Relaxed structures from a DFT study of a Si vacancy near the interface of nitrided SiO2 on the polar faces of 4H-SiC

They can include metastable forms and reference structures, such as a clean host or a free molecule. Learned potentials proposed many of the starting structures, and made any amorphous part.

A periodic cell (C83H3N13O62Si121, charge +2), relaxed in r2SCAN:
282
Lattice="11.0972 0 0 -0.4268 11.089 0 -0.4669 -0.38 26.8402" pbc="T T T"
C 8.009 0.704 0.56
C 2.043 2.072 0.724
C 3.306 7.296 0.696
C 0.228 7.955 0.7
C 10.143 2.937 0.818
C 6.368 6.524 0.764
N 5.027 1.39 0.931
C 1.222 5.072 0.897
N 8.413 8.798 0.93
N 5.441 9.577 0.885
N 10.569 10.977 0.919
N 7.112 3.616 0.987
N 4.21 4.299 0.985
N 9.267 5.83 1.04
N 2.478 10.261 0.951
Si 1.604 0.335 1.34
Si 9.74 1.134 1.322
Si 5.054 7.86 1.267
Si 2.018 8.565 1.319
Si 10.081 9.3 1.294
Si 7.135 10.022 1.269
Si 6.704 1.91 1.351
Si 3.777 2.602 1.355
Si 0.774 3.338 1.433
Si 8.792 4.136 1.44
Si 5.861 4.788 1.438
Si 2.959 5.526 1.429
Si 8.075 7.083 1.425
Si 4.173 10.772 1.353
Si -0.152 6.265 1.494
C 6.733 1.861 3.249
C 5.013 7.776 3.196
C 2.029 8.507 3.244
C 7.166 10.025 3.221
C 4.176 10.743 3.248
C 1.615 0.398 3.264
C 9.702 1.109 3.257
C 3.736 2.608 3.26
C 0.754 3.341 3.308
C 8.847 4.086 3.314
C 5.875 4.84 3.311
C 2.891 5.576 3.304
C 8.009 7.073 3.315
C 10.181 9.257 3.258
C -0.122 6.318 3.367
Si 0.787 9.764 3.818
Si 6.311 0.147 3.878
Si 3.334 0.889 3.878
Si 0.313 1.611 3.885
Si 8.427 2.346 3.9
Si 5.451 3.099 3.897
Si 2.466 3.837 3.911
Si 10.554 4.573 3.933
Si 7.577 5.333 3.926
Si 4.596 6.068 3.903
Si 1.602 6.797 3.909
Si 6.707 8.297 3.866
Si 3.752 9.018 3.85
Si 8.878 10.446 3.895
Si 9.699 7.595 3.957
C 6.321 0.137 5.782
C 3.334 0.878 5.772
C 0.316 1.565 5.774
C 8.446 2.306 5.792
C 5.454 3.096 5.789
C 2.448 3.845 5.795
C 10.548 4.606 5.811
C 7.583 5.327 5.808
C 4.577 6.066 5.794
C 1.569 6.848 5.797
C 6.682 8.273 5.78
C 3.734 9.026 5.759
C 9.692 7.765 5.906
C 8.97 10.288 5.88
Si 1.647 0.391 6.382
Si 9.719 1.052 6.432
Si 6.727 1.861 6.426
Si 3.744 2.62 6.414
Si 0.741 3.346 6.414
Si 8.848 4.068 6.418
Si 5.857 4.827 6.428
Si 2.875 5.576 6.42
Si -0.138 6.359 6.446
Si 4.987 7.774 6.428
Si 2.066 8.535 6.414
Si 7.106 9.962 6.443
Si 4.178 10.738 6.42
Si 7.937 7.051 6.451
C 9.691 9.131 6.581
C 10.049 9.238 8.062
C 1.567 0.327 8.239
C 9.673 1.104 8.28
C 6.698 1.859 8.307
C 3.722 2.598 8.283
C 0.724 3.328 8.281
C 8.817 4.08 8.281
C 5.835 4.816 8.309
C 2.861 5.563 8.287
C -0.149 6.294 8.292
C 7.956 7.032 8.318
C 4.973 7.777 8.309
C 1.971 8.534 8.286
C 7.102 9.989 8.31
C 4.132 10.728 8.305
Si -0.154 -0.123 8.873
Si 7.967 0.629 8.948
Si 4.989 1.367 8.947
Si 2.021 2.075 8.875
Si 10.082 2.836 8.877
Si 7.119 3.588 8.947
Si 1.154 5.086 8.897
Si 9.249 5.789 8.946
Si 0.251 8.012 8.892
Si 8.348 8.75 8.94
Si 4.131 4.323 8.954
Si 6.242 6.533 8.961
Si 3.269 7.273 8.954
Si 5.394 9.491 8.964
Si 2.425 10.237 8.957
C 2.026 2.054 10.73
C 10.072 2.828 10.715
C 1.15 5.1 10.746
C -0.128 -0.125 10.784
C 7.971 0.628 10.829
C 4.979 1.363 10.831
C 7.124 3.593 10.832
C 9.255 5.792 10.831
C 6.255 6.54 10.841
C 3.256 7.27 10.849
C 0.251 8.026 10.805
C 8.407 8.774 10.813
C 5.398 9.479 10.847
C 2.413 10.226 10.85
C 4.129 4.324 10.853
Si 0.717 3.327 11.155
Si 9.697 1.131 11.428
Si 7.974 7.037 11.442
Si 1.571 0.382 11.491
Si 6.684 1.87 11.453
Si 3.688 2.593 11.467
Si 8.851 4.055 11.451
Si 5.849 4.815 11.492
Si 2.828 5.535 11.497
Si -0.137 6.275 11.482
Si 4.966 7.747 11.502
Si 1.961 8.495 11.475
Si 10.105 9.274 11.47
Si 7.103 9.998 11.46
Si 4.127 10.725 11.471
C 0.726 3.322 12.874
C 9.717 1.159 13.321
C 6.672 1.878 13.312
C 7.984 7.055 13.297
C 7.098 10.001 13.337
C 4.123 10.708 13.349
C 3.675 2.606 13.368
C 8.89 4.044 13.359
C 5.891 4.827 13.396
C 2.811 5.5 13.425
C -0.14 6.253 13.429
C 4.95 7.717 13.412
C 1.948 8.481 13.351
C 10.099 9.307 13.369
C 1.577 0.409 13.475
Si 0.347 1.832 13.898
Si 8.396 2.349 13.929
Si 2.201 3.731 13.896
Si -0.384 4.379 13.904
Si 7.65 5.326 13.933
Si 3.664 8.979 13.925
Si 8.792 10.546 13.945
Si 6.242 0.155 13.956
Si 3.321 0.883 14.009
Si 5.41 3.123 14.002
Si 9.663 7.581 13.961
Si 6.683 8.257 13.976
Si 4.537 5.957 14.067
Si 1.554 6.731 14.086
Si 0.704 9.738 14.069
C 0.723 3.293 15.195
O 7.945 5.457 15.539
H 6.691 8.251 15.455
O 3.466 8.944 15.542
O 3.628 0.964 15.629
O 8.387 2.177 15.563
O 8.545 10.729 15.575
N 6.292 0.404 15.693
O 4.54 5.674 15.7
N 9.49 7.782 15.666
N 5.365 3.1 15.756
N 0.723 9.428 15.808
N 1.624 6.798 15.856
Si 7.916 0.744 16.205
Si 5.045 1.46 16.305
H 0.704 3.268 16.284
Si 2.121 8.44 16.301
Si 8.981 6.323 16.439
Si 5.01 4.496 16.748
O 10.356 5.448 16.686
Si -0.635 8.784 16.703
Si 0.606 6.256 17.183
O 6.129 5.176 17.712
O 0.024 7.688 17.715
O 7.913 0.859 17.78
O 3.918 3.93 17.844
O 8.225 6.774 17.761
O 2.59 8.422 17.82
O 9.759 9.702 17.83
O 4.898 1.513 17.917
Si 6.876 6.35 18.538
O 1.157 5.658 18.605
O 5.956 7.674 18.7
O 0.273 0.657 18.843
Si 3.993 2.588 18.769
O 2.509 1.994 18.973
Si 10.009 10.472 19.23
Si 7.619 0.378 19.29
O 6.02 10.34 19.333
Si 2.466 8.857 19.361
O 2.068 10.423 19.361
Si 1.72 0.742 19.576
O 8.997 -0.257 19.802
Si 5.531 8.836 19.75
O 7.44 5.81 19.945
Si 0.686 6.376 20.029
O 3.941 8.775 20
O 7.414 1.729 20.148
O 10.147 6.214 20.12
O 1.428 7.837 20.09
O 4.627 2.799 20.232
O -0.376 9.804 20.567
Si 8.813 5.514 20.754
O 8.938 3.887 20.863
O 1.431 0.855 21.181
O 6.221 8.447 21.155
Si 7.929 2.707 21.344
O 1.2 5.657 21.398
Si 5.141 2.615 21.749
Si 0.216 10.666 21.832
O 6.559 3.384 21.912
O 5.446 1.072 22.17
O 8.588 6.121 22.23
O 7.593 10.429 22.173
O 8.66 1.838 22.509
Si 6.607 9.204 22.51
O 10.536 0.039 22.783
O 4.009 3.126 22.773
O 1.266 9.9 22.811
Si 8.981 0.327 22.998
Si 1.316 5.783 22.997
O 5.316 9.803 23.275
Si 5.285 0.234 23.542
Si 7.742 6.611 23.491
O 2.382 6.914 23.451
O 7.348 8.163 23.458
O 1.848 4.376 23.563
O 6.405 5.711 23.68
O -0.067 6.136 23.756
O 3.726 0.225 23.892
Si 3.206 3.671 24.047
Si 2.042 10.354 24.162
O 8.642 0.019 24.578
O 6.144 0.863 24.798
O 4.211 4.688 24.814
Si 5.316 5.862 24.848
O 8.648 6.536 24.817
O 4.605 7.322 24.769
Si 3.004 7.526 24.798
O 2.572 9.056 24.952
O 1.518 0.129 25.149
O 2.667 2.545 25.09
Si 10.137 6.056 25.096
O -0.043 2.164 25.224
O 8.274 2.376 25.372
Si 7.613 0.868 25.501
O 9.995 4.478 25.498
Si 1.44 1.658 25.671
Si 9.743 2.915 25.824
O 2.511 6.71 26.135
O -0.286 7.149 26.144
O 6.171 5.851 26.226
H 0.778 4.712 26.646

A periodic cell (C83H3N13O62Si121, charge +2), relaxed in r2SCAN:
282
Lattice="11.0972 0 0 -0.4268 11.089 0 -0.4669 -0.38 26.8402" pbc="T T T"
C 8.008 0.704 0.56
C 2.043 2.072 0.724
C 3.306 7.295 0.696
C 0.228 7.955 0.699
C 10.143 2.937 0.818
C 6.368 6.524 0.764
N 5.027 1.39 0.931
C 1.222 5.072 0.897
N 8.413 8.798 0.929
N 5.441 9.577 0.885
N 10.569 10.977 0.919
N 7.112 3.616 0.986
N 4.209 4.299 0.985
N 9.267 5.83 1.04
N 2.477 10.261 0.951
Si 1.604 0.335 1.34
Si 9.74 1.134 1.322
Si 5.053 7.86 1.267
Si 2.018 8.565 1.319
Si 10.081 9.3 1.293
Si 7.135 10.022 1.268
Si 6.704 1.91 1.351
Si 3.777 2.602 1.355
Si 0.774 3.338 1.433
Si 8.792 4.136 1.44
Si 5.861 4.788 1.438
Si 2.959 5.525 1.429
Si 8.075 7.083 1.425
Si 4.173 10.772 1.353
Si -0.152 6.265 1.494
C 6.733 1.861 3.249
C 5.013 7.776 3.196
C 2.029 8.507 3.244
C 7.165 10.025 3.22
C 4.176 10.743 3.248
C 1.615 0.397 3.264
C 9.701 1.109 3.257
C 3.736 2.608 3.26
C 0.754 3.341 3.308
C 8.847 4.086 3.314
C 5.875 4.84 3.31
C 2.891 5.576 3.304
C 8.009 7.073 3.315
C 10.181 9.257 3.258
C -0.123 6.318 3.367
Si 0.786 9.764 3.818
Si 6.311 0.147 3.878
Si 3.334 0.888 3.879
Si 0.313 1.611 3.885
Si 8.427 2.346 3.9
Si 5.45 3.099 3.897
Si 2.466 3.837 3.911
Si 10.554 4.573 3.933
Si 7.577 5.333 3.926
Si 4.596 6.068 3.903
Si 1.601 6.796 3.909
Si 6.707 8.297 3.866
Si 3.751 9.018 3.85
Si 8.878 10.446 3.895
Si 9.699 7.595 3.957
C 6.321 0.137 5.783
C 3.334 0.878 5.772
C 0.316 1.565 5.774
C 8.446 2.306 5.792
C 5.454 3.096 5.789
C 2.448 3.845 5.796
C 10.548 4.606 5.811
C 7.583 5.327 5.808
C 4.577 6.066 5.794
C 1.569 6.848 5.797
C 6.682 8.273 5.78
C 3.734 9.026 5.759
C 9.692 7.765 5.906
C 8.97 10.288 5.88
Si 1.647 0.391 6.382
Si 9.719 1.052 6.432
Si 6.727 1.861 6.426
Si 3.744 2.62 6.414
Si 0.742 3.346 6.415
Si 8.848 4.068 6.418
Si 5.857 4.827 6.428
Si 2.875 5.576 6.42
Si -0.138 6.359 6.447
Si 4.987 7.774 6.428
Si 2.066 8.535 6.414
Si 7.106 9.962 6.444
Si 4.179 10.738 6.42
Si 7.937 7.051 6.451
C 9.691 9.131 6.581
C 10.049 9.238 8.062
C 1.567 0.327 8.24
C 9.673 1.104 8.28
C 6.698 1.859 8.307
C 3.722 2.598 8.283
C 0.724 3.327 8.281
C 8.817 4.08 8.281
C 5.835 4.816 8.309
C 2.862 5.563 8.287
C -0.149 6.294 8.292
C 7.956 7.031 8.318
C 4.973 7.777 8.309
C 1.971 8.534 8.286
C 7.102 9.989 8.31
C 4.132 10.727 8.305
Si -0.154 -0.123 8.873
Si 7.967 0.629 8.948
Si 4.989 1.367 8.947
Si 2.021 2.075 8.876
Si 10.082 2.836 8.877
Si 7.119 3.588 8.948
Si 1.154 5.086 8.897
Si 9.249 5.789 8.946
Si 0.251 8.012 8.892
Si 8.348 8.75 8.94
Si 4.131 4.323 8.954
Si 6.242 6.533 8.961
Si 3.269 7.273 8.954
Si 5.394 9.491 8.964
Si 2.425 10.236 8.958
C 2.026 2.054 10.731
C 10.072 2.828 10.715
C 1.15 5.1 10.746
C -0.128 -0.125 10.784
C 7.971 0.628 10.829
C 4.979 1.363 10.831
C 7.124 3.593 10.832
C 9.255 5.792 10.832
C 6.255 6.54 10.841
C 3.257 7.27 10.849
C 0.251 8.026 10.805
C 8.407 8.774 10.813
C 5.398 9.479 10.848
C 2.413 10.226 10.85
C 4.13 4.324 10.853
Si 0.717 3.327 11.155
Si 9.697 1.13 11.428
Si 7.974 7.036 11.442
Si 1.571 0.381 11.491
Si 6.684 1.87 11.453
Si 3.689 2.593 11.467
Si 8.852 4.054 11.451
Si 5.849 4.814 11.493
Si 2.828 5.535 11.497
Si -0.137 6.275 11.482
Si 4.966 7.747 11.502
Si 1.962 8.495 11.475
Si 10.105 9.274 11.47
Si 7.103 9.998 11.46
Si 4.127 10.725 11.471
C 0.726 3.322 12.874
C 9.717 1.159 13.321
C 6.672 1.878 13.312
C 7.984 7.055 13.297
C 7.098 10 13.337
C 4.123 10.708 13.349
C 3.675 2.605 13.368
C 8.89 4.043 13.359
C 5.891 4.826 13.396
C 2.812 5.5 13.426
C -0.14 6.253 13.429
C 4.95 7.717 13.412
C 1.948 8.481 13.351
C 10.099 9.306 13.369
C 1.577 0.409 13.475
Si 0.347 1.832 13.898
Si 8.396 2.348 13.929
Si 2.202 3.731 13.896
Si -0.384 4.379 13.904
Si 7.65 5.326 13.933
Si 3.664 8.979 13.925
Si 8.792 10.546 13.945
Si 6.242 0.155 13.956
Si 3.321 0.882 14.009
Si 5.41 3.122 14.002
Si 9.664 7.581 13.961
Si 6.683 8.257 13.976
Si 4.537 5.957 14.067
Si 1.554 6.731 14.086
Si 0.704 9.737 14.069
C 0.723 3.293 15.195
O 7.945 5.457 15.539
H 6.691 8.25 15.455
O 3.466 8.944 15.542
O 3.628 0.964 15.629
O 8.387 2.177 15.563
O 8.545 10.729 15.575
N 6.292 0.404 15.693
O 4.54 5.673 15.701
N 9.49 7.782 15.666
N 5.364 3.1 15.756
N 0.723 9.428 15.808
N 1.624 6.797 15.856
Si 7.916 0.743 16.205
Si 5.045 1.459 16.305
H 0.705 3.267 16.284
Si 2.121 8.439 16.301
Si 8.981 6.323 16.439
Si 5.01 4.495 16.749
O 10.356 5.447 16.685
Si -0.635 8.783 16.703
Si 0.606 6.255 17.183
O 6.13 5.176 17.712
O 0.025 7.687 17.715
O 7.914 0.857 17.78
O 3.918 3.93 17.845
O 8.225 6.773 17.761
O 2.589 8.423 17.82
O 9.759 9.701 17.83
O 4.898 1.513 17.918
Si 6.876 6.35 18.538
O 1.157 5.657 18.605
O 5.957 7.674 18.7
O 0.274 0.656 18.843
Si 3.993 2.588 18.77
O 2.509 1.994 18.974
Si 10.009 10.471 19.23
Si 7.619 0.377 19.29
O 6.02 10.34 19.333
Si 2.466 8.856 19.361
O 2.07 10.422 19.363
Si 1.72 0.741 19.576
O 8.997 -0.258 19.802
Si 5.532 8.835 19.751
O 7.44 5.81 19.946
Si 0.686 6.375 20.029
O 3.942 8.773 20
O 7.415 1.728 20.147
O 10.147 6.214 20.12
O 1.428 7.837 20.09
O 4.627 2.798 20.232
O -0.376 9.804 20.567
Si 8.813 5.513 20.754
O 8.938 3.886 20.862
O 1.43 0.855 21.182
O 6.221 8.447 21.155
Si 7.929 2.707 21.344
O 1.2 5.657 21.398
Si 5.141 2.615 21.749
Si 0.216 10.666 21.833
O 6.56 3.384 21.912
O 5.446 1.071 22.171
O 8.589 6.119 22.231
O 7.593 10.429 22.172
O 8.661 1.838 22.509
Si 6.608 9.204 22.511
O 10.536 0.038 22.785
O 4.01 3.126 22.773
O 1.266 9.9 22.811
Si 8.981 0.327 22.998
Si 1.316 5.782 22.997
O 5.317 9.802 23.277
Si 5.286 0.233 23.543
Si 7.743 6.611 23.491
O 2.383 6.913 23.451
O 7.351 8.163 23.457
O 1.849 4.375 23.562
O 6.405 5.712 23.68
O -0.067 6.135 23.756
O 3.726 0.224 23.894
Si 3.206 3.67 24.047
Si 2.042 10.354 24.162
O 8.642 0.018 24.578
O 6.144 0.863 24.799
O 4.211 4.688 24.813
Si 5.316 5.862 24.847
O 8.648 6.535 24.817
O 4.605 7.322 24.769
Si 3.004 7.525 24.798
O 2.571 9.055 24.952
O 1.518 0.129 25.149
O 2.667 2.545 25.09
Si 10.138 6.056 25.096
O -0.043 2.164 25.224
O 8.274 2.376 25.372
Si 7.613 0.867 25.502
O 9.996 4.478 25.498
Si 1.44 1.658 25.671
Si 9.743 2.914 25.824
O 2.511 6.708 26.135
O -0.286 7.148 26.144
O 6.171 5.851 26.226
H 0.777 4.712 26.646

A periodic cell (C83H3N13O62Si121, charge +4), relaxed in r2SCAN:
282
Lattice="11.0972 0 0 -0.4268 11.089 0 -0.4669 -0.38 26.8402" pbc="T T T"
C 7.968 0.72 0.533
C 2.005 2.064 0.732
C 3.259 7.287 0.686
C 0.199 7.952 0.693
C 10.111 2.957 0.796
C 6.327 6.525 0.764
N 4.986 1.389 0.927
C 1.193 5.068 0.887
N 8.361 8.807 0.902
N 5.391 9.587 0.876
N 10.523 10.986 0.912
N 7.077 3.624 0.975
N 4.175 4.291 0.992
N 9.233 5.844 1.031
N 2.432 10.263 0.963
Si 7.086 10.038 1.207
Si 9.702 1.16 1.268
Si 6.661 1.919 1.328
Si 5.016 7.877 1.273
Si 1.976 8.583 1.349
Si 10.022 9.321 1.279
Si 1.559 0.335 1.365
Si 3.735 2.595 1.357
Si 0.744 3.336 1.423
Si 8.757 4.149 1.418
Si 5.824 4.785 1.436
Si 2.927 5.513 1.43
Si 8.046 7.096 1.422
Si 4.121 10.782 1.352
Si -0.178 6.258 1.482
C 9.661 1.167 3.214
C 6.687 1.875 3.233
C 4.98 7.788 3.2
C 7.095 10.05 3.191
C 1.548 0.362 3.291
C 3.694 2.592 3.267
C 0.726 3.341 3.303
C 8.816 4.109 3.297
C 5.85 4.843 3.31
C 2.873 5.569 3.304
C -0.137 6.316 3.35
C 7.992 7.088 3.323
C 1.964 8.508 3.258
C 10.083 9.28 3.251
C 4.119 10.745 3.25
Si 8.788 10.54 3.738
Si 6.241 0.171 3.86
Si 3.262 0.872 3.893
Si 0.283 1.612 3.878
Si 8.373 2.385 3.87
Si 5.406 3.104 3.892
Si 2.439 3.83 3.909
Si 10.53 4.574 3.916
Si 7.552 5.349 3.922
Si 4.576 6.072 3.9
Si 1.589 6.784 3.911
Si 6.689 8.315 3.854
Si 3.694 9.022 3.86
Si 0.668 9.723 3.916
Si 9.706 7.593 3.95
C 6.248 0.169 5.767
C 3.24 0.841 5.793
C 0.251 1.564 5.772
C 8.377 2.369 5.767
C 5.412 3.109 5.788
C 2.432 3.821 5.798
C 10.536 4.582 5.802
C 7.585 5.371 5.807
C 4.59 6.077 5.793
C 1.603 6.774 5.807
C 6.728 8.329 5.766
C 3.692 9.012 5.774
C 9.79 7.747 5.906
C 0.523 9.622 5.894
Si 1.526 0.33 6.428
Si 9.626 1.137 6.373
Si 6.676 1.886 6.414
Si 3.705 2.589 6.41
Si 0.722 3.327 6.406
Si 8.828 4.101 6.407
Si 5.861 4.843 6.419
Si 2.892 5.545 6.416
Si -0.082 6.287 6.435
Si 8.014 7.101 6.448
Si 4.996 7.793 6.42
Si 7.072 10.05 6.4
Si 4.116 10.73 6.417
Si 2.023 8.464 6.452
C 10.44 8.943 6.583
C 10.175 9.2 8.071
C 9.685 1.056 8.239
C 1.6 0.349 8.287
C 6.709 1.855 8.301
C 3.737 2.589 8.292
C 0.741 3.312 8.282
C 8.836 4.07 8.275
C 5.86 4.814 8.307
C 2.892 5.545 8.294
C -0.115 6.28 8.293
C 7.993 7.024 8.314
C 5.011 7.769 8.305
C 2.031 8.49 8.33
C 7.164 9.994 8.271
C 4.153 10.715 8.308
Si 7.987 0.622 8.935
Si 5.005 1.355 8.944
Si 2.044 2.066 8.892
Si 10.102 2.815 8.851
Si 7.138 3.582 8.938
Si 1.185 5.066 8.896
Si 9.281 5.779 8.938
Si 6.284 6.531 8.947
Si 0.341 7.969 8.949
Si 8.448 8.742 8.874
Si 5.434 9.481 8.94
Si -0.52 10.941 8.87
Si 4.161 4.311 8.951
Si 3.316 7.255 8.966
Si 2.452 10.219 8.964
C 10.094 2.809 10.7
C -0.103 -0.135 10.788
C 7.995 0.621 10.82
C 5.003 1.353 10.833
C 2.057 2.047 10.755
C 7.15 3.585 10.828
C 1.179 5.088 10.752
C 9.287 5.781 10.829
C 6.29 6.533 10.836
C 0.288 8.004 10.842
C 8.448 8.772 10.78
C 5.434 9.471 10.836
C 4.162 4.313 10.857
C 3.298 7.252 10.865
C 2.44 10.212 10.863
Si 0.731 3.326 11.155
Si 9.719 1.12 11.428
Si 8.874 4.049 11.445
Si 8.008 7.04 11.428
Si 7.138 9.987 11.449
Si 1.595 0.372 11.504
Si 6.707 1.866 11.454
Si 3.714 2.591 11.48
Si 5.875 4.813 11.492
Si 2.855 5.525 11.506
Si -0.112 6.258 11.497
Si 5 7.74 11.506
Si 1.997 8.481 11.494
Si 10.13 9.266 11.474
Si 4.154 10.716 11.474
C 0.76 3.29 12.877
C 9.745 1.144 13.321
C 6.703 1.867 13.312
C 8.021 7.048 13.287
C 7.13 9.988 13.331
C 3.71 2.596 13.375
C 8.927 4.025 13.354
C 5.928 4.815 13.395
C 2.844 5.48 13.434
C -0.105 6.226 13.441
C 4.99 7.705 13.416
C 1.984 8.46 13.367
C 10.131 9.294 13.373
C 4.157 10.694 13.355
C 1.607 0.39 13.483
Si 0.365 1.817 13.916
Si 8.42 2.341 13.944
Si 2.219 3.722 13.92
Si -0.362 4.369 13.935
Si 7.681 5.324 13.937
Si 3.694 8.971 13.949
Si 6.269 0.148 13.974
Si 3.346 0.874 14.032
Si 5.437 3.12 14.028
Si 9.687 7.578 13.978
Si 6.716 8.252 13.989
Si 8.815 10.537 13.96
Si 4.565 5.952 14.086
Si 1.577 6.723 14.118
Si 0.727 9.725 14.094
C 0.738 3.281 15.207
O 7.979 5.446 15.536
H 6.732 8.246 15.466
O 3.657 0.957 15.641
O 8.419 2.17 15.569
O 3.495 8.931 15.559
O 8.567 10.724 15.581
N 6.319 0.403 15.701
O 4.564 5.663 15.706
N 9.514 7.773 15.673
N 5.396 3.096 15.768
N 0.75 9.409 15.82
N 1.652 6.785 15.874
Si 7.944 0.74 16.228
Si 5.073 1.456 16.331
H 0.717 3.256 16.295
Si 2.152 8.429 16.332
Si 9.004 6.313 16.455
O 10.383 5.437 16.677
Si -0.618 8.776 16.725
Si 5.032 4.491 16.774
Si 0.626 6.24 17.211
O 6.15 5.18 17.72
O 0.044 7.676 17.722
O 7.927 0.865 17.795
O 3.923 3.923 17.838
O 8.24 6.769 17.763
O 2.614 8.404 17.844
O 9.769 9.696 17.833
O 4.918 1.518 17.935
O 1.169 5.643 18.625
Si 6.889 6.359 18.554
O 5.971 7.685 18.692
O 0.285 0.647 18.842
Si 3.997 2.59 18.786
O 2.52 1.981 18.973
Si 10.017 10.468 19.241
Si 7.625 0.382 19.311
O 6.025 10.347 19.334
Si 2.482 8.849 19.389
O 2.078 10.412 19.363
Si 1.728 0.731 19.584
O 9.003 -0.263 19.807
Si 5.546 8.84 19.756
O 7.451 5.825 19.957
O 3.958 8.77 20.018
O 10.158 6.215 20.133
Si 0.696 6.366 20.054
O 1.441 7.825 20.103
O 7.423 1.738 20.159
O 4.625 2.832 20.24
O -0.369 9.792 20.568
Si 8.819 5.526 20.775
O 8.935 3.902 20.885
O 1.435 0.841 21.187
O 6.246 8.448 21.152
Si 7.928 2.718 21.36
O 1.212 5.641 21.414
Si 5.131 2.63 21.76
Si 0.214 10.656 21.837
O 6.555 3.385 21.931
O 5.412 1.075 22.152
O 8.589 6.149 22.245
O 7.571 10.454 22.176
O 8.668 1.852 22.521
Si 6.598 9.218 22.51
O 10.528 0.03 22.781
O 4.002 3.139 22.79
O 1.255 9.885 22.821
Si 8.978 0.336 22.998
Si 1.322 5.784 23.01
O 5.289 9.804 23.256
Si 5.258 0.236 23.522
Si 7.734 6.641 23.498
O 2.39 6.92 23.454
O 7.335 8.19 23.475
O 1.841 4.385 23.604
O 6.402 5.733 23.694
O -0.06 6.162 23.762
O 3.704 0.226 23.897
Si 3.201 3.671 24.07
Si 2.022 10.356 24.168
O 8.637 0.037 24.581
O 6.122 0.876 24.771
O 4.209 4.69 24.84
O 8.643 6.571 24.828
O 4.59 7.327 24.814
Si 2.994 7.543 24.798
Si 5.308 5.868 24.855
O 2.549 9.063 24.976
O 2.658 2.545 25.113
Si 10.127 6.072 25.082
O 1.493 0.13 25.152
O -0.059 2.179 25.219
O 8.248 2.402 25.357
Si 7.587 0.892 25.469
O 9.981 4.5 25.492
Si 1.419 1.659 25.67
Si 9.723 2.933 25.798
O 2.486 6.713 26.146
O -0.295 7.183 26.147
O 6.163 5.868 26.242
H 0.762 4.699 26.636
